Formula & Symmetry & System & Method & Remark & Result \\
\hline
CH$_3$O-precovered (3.9 nm⁻²), Si-terminated NbSi$_2$(10$\bar{1}$2) with adsorbed SiCl$_4$ & - & simulation cell of 1.53 nm² in the surface plane & r²SCAN+rVV10//rev-vdW-DF2 & the same calculation in rev-vdW-DF2 missed its lab check on clean surfaces & E$_{ads}$ (negative if bound) -0.42 eV; adsorption energy relative to that on the clean surface (positive = destabilized) -0.01 eV \\
P substituting for Si, plus added H, near the SiO$_2$/Si(001) interface in structural model 3 & - & 3.4 angstroms inside the silicon from interface 1 & HSE & one site in one model & net spin moment of the cell at charge 0 0.00 Bohr magnetons \\
In_2 cluster on the clean wurtzite ZnO(10$\bar{1}$0) surface & - & not reacted with the substrate & GGA-PBEsol & the same calculation in r2SCAN+rVV10 missed its lab check; the heaped form may be barely stable, or a saddle & energy difference between heaped or upright and flat-lying structures (former minus latter) 1.07 eV \\
beta-silicon carbide & - & Ga-for-Si substitution (GaSi), net magnetization 1 μB (q = 0), 0 μB (q = -1) & HISS & - & configuration coordinate displacement ΔQ for the 0/-1 transition 1.22 amu^½ Å; largest atomic displacement between the 0 and -1 charge states 0.12 Å \\
C$_2$H$_5$ abstraction from adsorbed Al(C2H5)2(Cp), giving Al(C2H5)(Cp)* + C$_2$H$_5$*, on Al/Sc-terminated Al$_3$Sc(111) & - & - & harmonic transition-state theory on r²SCAN+rVV10//rev-vdW-DF2 & the same calculation in rev-vdW-DF2 missed its lab check on barriers; an adsorbate's ring lies on the surface, and has nearly left its metal & log10 of the forward rate constant in s⁻¹ at 200 °C 7.5; log10 of the forward rate constant in s⁻¹ at 300 °C 8.5; log10 of the forward rate constant in s⁻¹ at 400 °C 9.2 \\
first intermediate in the aqueous cleavage of the Si-Si bond of SiF-Si across the dimer of a nine-atom cage cut from Si(100) and capped with H (a cluster model of silicon) by water & - & 3 further explicit waters, in pure water, associative path; at this point: adduct & B3LYP-D4/C-PCM & - & length of the Si–Si bond to the leaving group 2.385 Å; interatomic distance between Si and O in the new bond 1.736 Å; ∠(new ligand–central atom–leaving group) 126 ° \\
HfZrO4 & Pc & C on O's site next to Ga on Hf's site, polar orthorhombic phase, Hf and Zr in alternate (001) planes, charge 0, spin 1/2, on the O site with 2 Hf and 1 Zr at a mean 2.11 Å, about C1 symmetry, nucleus: C with 1 O at 1.44 Å, 1 Ga at 1.90 Å and 1 Zr at 2.31 Å, part of the defect and with the most spin & DD-PBE0 on HSE06 geometries & this charge is never the stable one & carbon-13 contact hyperfine coupling 88.6 MHz; dipolar part of the ¹³C hyperfine interaction, (A∥ − A$_{iso}$)/2 69.4 MHz; spin density integrated over the atom's Voronoi cell 0.753 electrons \\
amorphous In-Zn oxide (In:Zn = 5:1) & - & O atom (bonded to 4 In; 3.54 Å from the defect) at an O vacancy with one H 3.4 Å away (charge -1; as H on metal; the missing O was bonded to 3 In and 1 Zn; the metals nearest to the vacant site are In at 1.7 Å, In at 2.0 Å, In at 2.4 Å, In at 2.5 Å and Zn at 3.7 Å) & HSE06 on r²SCAN geometries & such values missed their lab check; a learned potential made the glass; the structure isn't a minimum in HSE06; it may ionize in a larger cell; metals trap two of the electrons, and in HSE06 such forms are almost never as stable as charge +1 & ¹⁷O NMR quadrupolar coupling parameter C_Q 3.38 MHz \\
reaction SiH3CH3* → CH3* + SiH3* on Ni-terminated δ-Ni2Si(100) (axes b < a < c) precovered with 2.9 PF3 per nm² & - & simulation cell of 1.05 nm² in the surface plane & harmonic transition-state theory on RPBE//rev-vdW-DF2 & the barrier may be too high, as the path starts above the reactants' lowest state; the layer rearranges into a higher form than its reference, and a lower one may exist & log10 of the probability of reaction per impinging gas molecule at 300 °C, provided the layer does not block it -11.5 \\
a free-standing (101) film of 6 cation layers cut from tetragonal (P42/nmc) Hf0.5Zr0.5O2 & - & indexed on a 3.6 × 3.6 × 5.2 Å cell, Hf and Zr in alternate planes, bare, doped with 2 Sc for Hf and 1 O vacancy per 45 Å² cell, dopants in the second cation layer & r²SCAN on r²SCAN+rVV10 geometries & the same calculation in r2SCAN+rVV10 missed its lab check; the doped film is only metastable; the doped film is only metastable with the dopants in the middle; includes a rearrangement of a face with the dopants in the middle & E$_{seg}$, energy with the dopants at the segregated site minus that with them at the film center -0.498 eV per Sc \\
hydroxylated α-Al2O3(0001), with 15.3 bridging OH per nm² & - & reaction O-H* + ZnMe2 → O-ZnMe* + CH4 (first ligand exchange), 1.37 nm² cell & rev-vdW-DF2//r²SCAN+rVV10 & not checked against measurements & adsorption energy E$_{ads}$ of the reactant (negative = exothermic) -0.54 eV; reaction energy from separated reactants to separated products -1.23 eV; ΔE (separated reactants → adsorbed products, before desorption) -1.37 eV; energy change on desorption of the product molecule (adsorbed → gas) 0.14 eV \\
SiH$_3$ adsorbed on the Si-terminated NiSi$_2$(111) surface pre-covered by 9.5 Cl nm⁻² & - & simulation cell of 1.15 nm² in the surface plane & r²SCAN+rVV10//rev-vdW-DF2 & the same calculation in rev-vdW-DF2 missed its lab check on clean surfaces; the surface itself rearranges; the layer rearranges into a higher form than its reference, and a lower one may exist & E$_f$ (vs. SiH$_4$(g), H$_2$(g)) 0.46 eV; adsorption energy relative to that on the clean surface (positive = destabilized) 1.21 eV \\
dissociation step H$_2$(a) → 2 H(a) over Ru(10$\bar{1}$5) with an acac surface density of 2.4 nm⁻² & - & 1.69 nm² cell, acac: acetylacetonate & harmonic transition-state theory on rev-vdW-DF2 & this method missed its lab check on clean surfaces' barriers; it may split as it lands & log10 of the forward rate constant in s⁻¹ at 200 °C 12.8; log10 of the forward rate constant in s⁻¹ at 300 °C 12.9; log10 of the forward rate constant in s⁻¹ at 400 °C 12.9 \\
polar orthorhombic (Pca21) Hf0.5Zr0.5O2 with Sn on 6.25% of the cation sites & - & (111) film at 0% biaxial strain, one quasi-random Hf15Zr15Sn2O64 cell, uniform polarization reversal with oxygen crossing the cation planes, through Pbcm & r²SCAN & the same calculation in r2SCAN+rVV10 missed its lab check; real films switch at far lower fields & forward intrinsic coercive field (maximum-slope estimate from the switching path) 15.8 MV/cm; intrinsic coercive field from max. dE/dP along the path, backward switching 16.3 MV/cm \\
bare α-quartz SiO2(0001), closed by siloxane bridges & - & one impact of a neutral 50 eV Ar atom, incident along the normal, on a line that passes 1.66 Å from O at the top and 1.59 Å from O 0.2 Å below the top, slab at 0 K, depths below the host's highest atom, negative above it & r²SCAN molecular dynamics & one trajectory, not a mean & depth of the projectile at t = 28.4 fs 1.00 Å; depth of the projectile at t = 33.5 fs 1.63 Å; depth of the projectile at t = 44.2 fs 2.87 Å; depth of the projectile at t = 51.6 fs 3.43 Å; depth of the projectile at t = 177.1 fs 4.46 Å; depth of the projectile at t = 382.2 fs 3.81 Å \\
gas-phase oxidative addition TaHCp2 + Cl2 → TaHCp2Cl2 & - & - & ωB97X-D3(BJ) & - & Hirshfeld charge on Ta in the product 0.43 e \\
C & Fd-3m & Al on C's site next to B on C's site, charge -1, spin 1/2, about C3v symmetry, nucleus: Al with 3 C at 1.78 Å and 1 B at 1.86 Å, part of the defect, 1.86 Å from the atom with the most spin & HSE & - & quadrupole coupling constant C$_Q$(²⁷Al) 15.2 MHz; EFG asymmetry (V$_{xx}$ − V$_{yy}$)/V$_{zz}$ 0.00; spin density integrated over the atom's Voronoi cell 0.171 electrons; integrated s spin density inside the atomic PAW sphere 0.023 electrons; integrated p spin density inside the atomic PAW sphere 0.125 electrons; d-orbital spin population in the atom's PAW sphere 0.027 electrons \\
bare Mo(110) surface & - & Cl atom (bonded to W) of intact adsorbed WCl5, 0.89 nm⁻² coverage & PBEsol ΔSCF on r²SCAN+rVV10 geometries & not checked against measurements; at best metastable, as a reacted form is lower; a charge-transfer final state, so the main line may lie higher & Cl 2p3/2 BE shift (after adding the work function of the surface without adsorbates, reference: Cl attached to H in HCl vapor) -5.24 eV \\
monoclinic hafnium oxide & - & Sr-for-Hf substitution adjacent to a Li interstitial defect (Sr$_{Hf}$–Li$_{i}$), charge 0, spin 1/2, about C1 symmetry, nucleus: Hf with 7 O at 1.96 to 2.26 Å, 2.26 Å from the atom with the most spin & PBEsol on HSE06 geometries & this charge is never the stable one & spin density integrated over the atom's Voronoi cell -0.009 electrons \\
B substituting for Si at the Σ9 (221)[1-10] symmetric tilt grain boundary in diamond-cubic Si & - & q = -1, 1 solute atom per 1.33 nm² & HSE & not checked against measurements; no finite-size charge correction & min E$_{seg}$ vs. substitutional solute in bulk Si (E$_{seg}$ < 0: segregation favored) -0.19 eV \\
the aqueous oxidation of the Ge-Si bond of Ge(SiH3)2(OH)-SiH3 (a cluster model of SiGe) by H2SO5 & - & 3 further explicit waters, etchant at 1 mol/L, its parts already together, one-step oxidation & ωB97M-V/C-PCM//B3LYP-D4 & this method missed its lab check; the change with temperature is unreliable; ωB97M-V's barriers for Ge and SiGe are far above those from measured etch rates & log10 of the per-bond transition state theory rate in s⁻¹ at 80 °C with 1 M preformed etchant complex -1.0; log10 of the per-bond transition state theory rate in s⁻¹ at 130 °C with 1 M preformed etchant complex -0.5 \\
amorphous In-Ga-Zn oxide (In:Ga:Zn = 2:3:1) & - & In atom (bonded to 6 O; 3.97 Å from the defect) at an O vacancy with one H 4.2 Å away (charge -1; as H on metal; the missing O was bonded to 2 In and 2 Ga; the metals nearest to the vacant site are In at 1.6 Å, Zn at 1.8 Å, Ga at 1.9 Å, Ga at 3.1 Å and Ga at 3.6 Å) & LAK on r²SCAN geometries & such values missed their lab check, which had only other elements; a learned potential made the glass; it may ionize in a larger cell; metals trap two of the electrons, and in HSE06 such forms are almost never as stable as charge +1 & ¹¹⁵In NQCC (C_Q) -215 MHz \\
dissociation of adsorbed cyclo[C(CH$_2$CH$_3$)(SiH$_2$)CHCHCHCH] into cyclo[C(CH$_2$CH$_3$)(SiH)CHCHCHCH]* and H* on Co/Si-terminated CoSi$_2$(110) & - & - & RPBE//rev-vdW-DF2 & no saddle was found on the path & energy barrier of the proposed pathway from the adsorbed reactant 0.16 eV \\
insertion MoO$_2$Cl$_2$(g) + SiHCl(g) → MoO$_2$(SiHCl$_2$)Cl(g) & - & - & collision theory for hard spheres 5 Å across & not checked against measurements; no saddle was found, and the real rate may be far lower; one step's saddle wasn't found in DFT; may be far slower at low pressure & log10 rate constant (upper bound, cm3 molecule-1 s-1, 100 °C, high-P limit) -9.5; log10 rate constant (upper bound, cm3 molecule-1 s-1, 200 °C, high-P limit) -9.4; log10 rate constant (upper bound, cm3 molecule-1 s-1, 300 °C, high-P limit) -9.4; log10 rate constant (upper bound, cm3 molecule-1 s-1, 400 °C, high-P limit) -9.4 \\
monolayer PtSSe on monolayer SnS$_2$, Se-Pt-S from the bottom, in AbC AbC stacking & - & stacking listed bottom to top, anions in uppercase, layers strained to a common in-plane lattice constant & HSE06 on r²SCAN+rVV10 geometries & not checked against measurements & calculated band gap 1.19 eV \\
AlN:Li,Hf (2.08 and 4.17 cat%, respectively), layered hexagonal structure with the layers fixed flat & - & zero pressure, one Al$_{45}$Hf$_2$LiN$_{48}$ SQS & r²SCAN+rVV10 & - & effective coordination number of nitrogen 4.6; average first-shell bond length of N 1.953 Å \\
bare bixbyite In2O3(111) & - & C atom (bonded to 3 H and C; C-C 1.51 Å) of intact adsorbed iPrOH, coverage 0.56 per nm² & HSE06 ΔSCF on r²SCAN+rVV10 geometries & - & C 1s BE (vs. E$_{vac}$ of the adsorbate-free surface, one-point calibration to experiment) 290.46 eV \\
gas-phase conversion of RuCl₂(CO)₃ to Ru(HCOO)Cl(CO)₃ via protonolysis by HCOOH with release of HCl & - & - & ωB97X-D3(BJ) & - & Δ$_r$S(298 K, 1 bar) -44.1 J/(mol K); ZPE contribution to the enthalpy of reaction -8.4 kJ/mol \\
single zirconium adatom at a close-packed step of V(110) & - & - & transition-state theory on RPBE with PBEsol's prefactor & the same calculation in r2SCAN+rVV10 missed its lab check on barriers; the prefactor is assumed, and may be tenfold off & rate constant k(25 °C) per path for descent of the step by the exchange mechanism 1.4e+06 s⁻¹; rate constant k(100 °C) per path for descent of the step by the exchange mechanism 2.4e+07 s⁻¹; rate constant k(250 °C) per path for descent of the step by the exchange mechanism 6.2e+08 s⁻¹; rate constant k(400 °C) per path for descent of the step by the exchange mechanism 3.8e+09 s⁻¹ \\
V_O near the orthorhombic HfO$_2$(100)/amorphous SiO$_2$ interface & - & 5.9 Å into the amorphous SiO2 from interface 2, at a site bonded to 2 Si, Fermi level at the VBM of orthorhombic HfO2, against O2 molecules & r²SCAN & one site in one model; not checked against measurements & formation energy of the +2 charge state 3.66 eV; formation energy of the +1 charge state 5.16 eV; formation energy of the 0 charge state 5.21 eV \\
amorphous indium gallium zinc oxide with an atomic ratio of In:Ga:Zn = 1:2:1 & - & 12 O atoms (those within 4 Å of the defect) at an O vacancy (charge 0; the missing O was bonded to 2 Ga and 1 Zn; nearest metals Zn at 1.6 Å, Ga at 1.7 Å, Ga at 2.3 Å, Ga at 2.8 Å and Zn at 3.7 Å) & r²SCAN & not checked against measurements; a learned potential made the glass & average initial-state O 1s BE shift vs. the same atoms in the defect-free cell -0.03 eV \\
hydrolytic Si–N scission mediated by aqueous H$_2$SO$_4$ in a SiF$_3$-NHSiH$_3$ cluster representing silicon nitride & - & 1 M pre-complexed etchant, +3 explicit H2O, associative route & ωB97M-V/C-PCM//B3LYP-D4 & this method missed its lab check; no saddle was found, so a constrained structure stands in for it; in ωB97M-V/SMD it lies below a neighboring minimum, so is no barrier from that side & G$_{rel}$ of the Si–O bond-forming, H-transfer transition state TS1 (25 °C, zero at separated reactants) 32.3 kJ/mol \\